{"formula": "initially bare Si0.5Ge0.5(100), with buckled dimers (p(2×2)), after adsorbing 4.9 Br per nm²", "case": "reaction HBr(g) → Br(surface) + 1/2 H2(g), 1.23 nm² cell", "xc": "RPBE//r2SCAN+rVV10", "remark": "r2SCAN+rVV10 missed its lab check on metals; one random arrangement of the alloy", "cumulative average reaction energy up to this coverage, starting from zero [eV]": -1.21}
{"formula": "α-cristobalite SiO2(101) with 4.9 F per nm², after adsorbing 1.2 HF per nm²", "case": "reaction HF(g) → HF(surface, split or whole), 1.63 nm² cell", "xc": "HSE06//r2SCAN+rVV10", "remark": "not checked against measurements; a rebuilt layer, which a real surface needn't reach", "cumulative average reaction energy up to this coverage, starting from zero [eV]": -0.31, "average ΔE of reaction over the coverage range from 0.6 per nm² to the present coverage [eV]": -0.32}
{"formula": "initially bare monoclinic HfO2(-111), after replacing 10.7 O per nm² by S", "case": "reaction O(surface) + 1/2 S2(g) → S(surface) + 1/2 O2(g), 1.31 nm² cell", "xc": "RPBE//r2SCAN+rVV10", "remark": "not checked against measurements; a rebuilt layer, which a real surface needn't reach", "cumulative average reaction energy up to this coverage, starting from zero [eV]": 2.18}
{"formula": "β-Si3N4(0001) with 6.0 F and 6.0 NH per nm², after adsorbing 4.0 HF per nm²", "case": "reaction HF(g) → HF(surface, split or whole), 1.50 nm² cell", "xc": "HSE06//r2SCAN+rVV10", "remark": "not checked against measurements; a rebuilt layer, which a real surface needn't reach", "cumulative average reaction energy up to this coverage, starting from zero [eV]": -0.78, "average ΔE of reaction over the coverage range from 2.7 per nm² to the present coverage [eV]": -0.72}
{"formula": "AlN(10-10), with one OH on each top Al and one H on each top N, after replacing 2.2 OH per nm² by F", "case": "reaction OH(surface) + HF(g) → F(surface) + H2O(g), 0.93 nm² cell", "xc": "RPBE//r2SCAN+rVV10", "remark": "not checked against measurements; the starting surface has a lower form", "cumulative average reaction energy up to this coverage, starting from zero [eV]": -0.53, "average ΔE of reaction over the coverage range from 1.1 per nm² to the present coverage [eV]": -0.55}
{"formula": "anatase TiO2(101) following replacement of oxygen by chlorine on the bare surface, 7.8 O/nm² removed and 2 Cl added per O", "case": "reaction O(surface) + 2 HCl(g) → 2 Cl(surface) + H2O(g), 1.16 nm² cell", "xc": "HSE06//r2SCAN+rVV10", "remark": "not checked against measurements; a rebuilt layer, which a real surface needn't reach", "cumulative average reaction energy up to this coverage, starting from zero [eV]": -0.29, "average ΔE of reaction over the coverage range from 5.2 per nm² to the present coverage [eV]": -0.16}
{"formula": "rearranged variant of OH/a-Al2O3 after 3.6 Cl-for-OH substitutions per nm²", "case": "reaction OH(surface) + HCl(g) → Cl(surface) + H2O(g), 1.11 nm² cell", "xc": "r2SCAN+rVV10", "remark": "not checked against measurements; a rebuilt layer, which a real surface needn't reach; one patch of a glass that a learned potential made", "cumulative average reaction energy up to this coverage, starting from zero [eV]": -0.11, "average ΔE of reaction over the coverage range from 1.8 per nm² to the present coverage [eV]": 0.01}
{"formula": "silicon (100)-(2×1) with a single hydrogen on each dimer atom, after 5.1 H per nm² are replaced by iodine", "case": "reaction H(surface) + 1/2 I2(g) → I(surface) + 1/2 H2(g), 1.18 nm² cell", "xc": "rev-vdW-DF2//r2SCAN+rVV10", "remark": "r2SCAN+rVV10 missed its lab check on metals", "cumulative average reaction energy up to this coverage, starting from zero [eV]": -0.90}
{"formula": "initially bare RuAl(110), after adsorbing 4.0 O per nm²", "case": "reaction H2O(g) → O(surface) + H2(g), 1.00 nm² cell", "xc": "rev-vdW-DF2//r2SCAN+rVV10", "remark": "r2SCAN+rVV10 missed its lab check; r2SCAN+rVV10's magnetism here may be an artefact; this coverage is unstable against its neighbours, or a lower structure was missed", "cumulative average reaction energy up to this coverage, starting from zero [eV]": -0.73}
{"formula": "clean p(2×2)-reconstructed Ge(100) surface with asymmetric (buckled) dimers after uptake of 9.4 N atoms/nm²", "case": "reaction NH3(g) → N(surface) + 3/2 H2(g), 1.28 nm² cell", "xc": "rev-vdW-DF2//r2SCAN+rVV10", "remark": "r2SCAN+rVV10 missed its lab check on metals; a rebuilt layer, which a real surface needn't reach", "cumulative average reaction energy up to this coverage, starting from zero [eV]": 1.02}
{"formula": "W(110) surface carrying 10.6 adsorbed hydrogen atoms per nm², with no termination before adsorption", "case": "reaction H(g) → H(surface), 0.85 nm² cell", "xc": "RPBE//r2SCAN+rVV10", "remark": "r2SCAN+rVV10 missed its lab check", "cumulative average reaction energy up to this coverage, starting from zero [eV]": -2.89}
{"formula": "initially bare Ir(100), after adsorbing 13.6 H per nm²", "case": "reaction 1/2 H2(g) → H(surface), 1.18 nm² cell", "xc": "RPBE//r2SCAN+rVV10", "remark": "r2SCAN+rVV10 missed its lab check", "cumulative average reaction energy up to this coverage, starting from zero [eV]": -0.53, "average ΔE of reaction over the coverage range from 10.2 per nm² to the present coverage [eV]": -0.55}
{"formula": "initially bare Ru(0001), after adsorbing 1.3 O per nm²", "case": "reaction 1/2 O2(g) → O(surface), 0.76 nm² cell", "xc": "RPBE//r2SCAN+rVV10", "remark": "r2SCAN+rVV10 missed its lab check", "cumulative average reaction energy up to this coverage, starting from zero [eV]": -2.59}
{"formula": "Cu(110) surface carrying 11.2 adsorbed chlorine atoms per nm², with no termination before adsorption", "case": "reaction Cl(g) → Cl(surface), 0.72 nm² cell", "xc": "RPBE//r2SCAN+rVV10", "remark": "r2SCAN+rVV10 missed its lab check; a rebuilt layer, which a real surface needn't reach", "cumulative average reaction energy up to this coverage, starting from zero [eV]": -2.47}
{"formula": "rearranged form of amorphous InGaZnO4 with OH, after replacing 5.2 OH per nm² by F", "case": "reaction OH(surface) + 1/2 F2(g) → F(surface) + 1/2 O2(g) + 1/2 H2(g), 1.16 nm² cell", "xc": "RPBE//r2SCAN+rVV10", "remark": "not checked against measurements; one patch of a glass that a learned potential made", "cumulative average reaction energy up to this coverage, starting from zero [eV]": -0.61}
{"formula": "Pt(111) surface carrying 11.2 adsorbed chlorine atoms per nm², with no termination before adsorption", "case": "reaction 1/2 Cl2(g) → Cl(surface), 0.80 nm² cell", "xc": "rev-vdW-DF2//r2SCAN+rVV10", "remark": "r2SCAN+rVV10 missed its lab check; a rebuilt layer, which a real surface needn't reach; r2SCAN+rVV10's magnetism here may be an artefact", "cumulative average reaction energy up to this coverage, starting from zero [eV]": -1.13, "average ΔE of reaction over the coverage range from 7.5 per nm² to the present coverage [eV]": -0.82}
{"formula": "MgO(100), starting from the clean surface, with 11.4 O per nm² each exchanged for 2 F", "case": "reaction O(surface) + 2 HF(g) → 2 F(surface) + H2O(g), 1.41 nm² cell", "xc": "r2SCAN+rVV10", "remark": "not checked against measurements; a rebuilt layer, which a real surface needn't reach; the slab may be too thin", "cumulative average reaction energy up to this coverage, starting from zero [eV]": -2.23, "average ΔE of reaction over the coverage range from 8.5 per nm² to the present coverage [eV]": -1.74}
{"formula": "initially bare (110)-oriented rutile SnO2 after replacement of 4.7 × 10¹⁴ O atoms/cm² with 2 Cl per atom removed", "case": "reaction O(surface) + Cl2(g) → 2 Cl(surface) + 1/2 O2(g), 1.29 nm² cell", "xc": "RPBE//r2SCAN+rVV10", "remark": "not checked against measurements; sensitive to the slab's thickness", "cumulative average reaction energy up to this coverage, starting from zero [eV]": -0.17}
{"formula": "reconstructed hydroxylated hexagonal La2O3(0001) (OH-terminated) with 10.0 OH/nm² replaced by F", "case": "reaction OH(surface) + 1/2 F2(g) → F(surface) + 1/2 O2(g) + 1/2 H2(g), 1.20 nm² cell", "xc": "RPBE//r2SCAN+rVV10", "remark": "not checked against measurements; a rebuilt layer, which a real surface needn't reach", "cumulative average reaction energy up to this coverage, starting from zero [eV]": -1.18}
{"formula": "Ni(100) surface carrying 16.7 adsorbed sulfur atoms per nm², with no termination before adsorption", "case": "reaction H2S(g) → S(surface) + H2(g), 0.96 nm² cell", "xc": "r2SCAN+rVV10", "remark": "this method missed its lab check; a rebuilt layer, which a real surface needn't reach; its electronic state is in doubt", "cumulative average reaction energy up to this coverage, starting from zero [eV]": -1.53}
{"formula": "initially bare Al(111), after adsorbing 10.9 S per nm²", "case": "reaction 1/2 S2(g) → S(surface), 0.83 nm² cell", "xc": "RPBE//r2SCAN+rVV10", "remark": "r2SCAN+rVV10 missed its lab check; a rebuilt layer, which a real surface needn't reach", "cumulative average reaction energy up to this coverage, starting from zero [eV]": -2.06, "average ΔE of reaction over the coverage range from 7.3 per nm² to the present coverage [eV]": -2.11}
{"formula": "Mo(110) surface carrying 28.6 adsorbed fluorine atoms per nm², with no termination before adsorption", "case": "reaction HF(g) → F(surface) + 1/2 H2(g), 0.84 nm² cell", "xc": "r2SCAN+rVV10", "remark": "this method missed its lab check; a rebuilt layer, which a real surface needn't reach", "cumulative average reaction energy up to this coverage, starting from zero [eV]": -0.85}
{"formula": "initially bare bixbyite In2O3(111), after adsorbing 5.1 HCl per nm²", "case": "reaction HCl(g) → HCl(surface, split or whole), 1.78 nm² cell", "xc": "RPA@PBEsol//r2SCAN+rVV10", "remark": "not checked against measurements; a rebuilt layer, which a real surface needn't reach", "cumulative average reaction energy up to this coverage, starting from zero [eV]": -1.54}
{"formula": "GaN(10-10) surface carrying 6.1 adsorbed fluorine atoms per nm², with no adsorbates beforehand", "case": "reaction 1/2 F2(g) → F(surface), 0.99 nm² cell", "xc": "rev-vdW-DF2//r2SCAN+rVV10", "remark": "not checked against measurements; a rebuilt layer, which a real surface needn't reach", "cumulative average reaction energy up to this coverage, starting from zero [eV]": -3.13, "average ΔE of reaction over the coverage range from 2.0 per nm² to the present coverage [eV]": -3.35}